Within DFT-r2SCAN, the (100) surface of CaNbO3 [Pnma] (5.6 Å film) is found to have an average nearest-neighbor distance ⟨d_NN⟩ of 2.005 Å, a z_max − z_min of the slab's atomic positions of 4.740 Å and a shortest interatomic distance of 1.840 Å. Mg2Si(311) surface [Fm-3m] (slab thickness = 5.7 Å) was studied in DFT-PBEsol, where its vacuum work function equals 4.32 eV.